Calculated properties

## Ni₉PbGe₂ (nickel lead germanide) (space group P3̄m1)
HSE06 results
remark: doubtful: it includes the strain energy of another functional's geometry
energy of mixing ΔE_mix (reference states: Ni₃Ge and Ni₃Pb, both in space group Pm3̄m): 34.79 meV per atom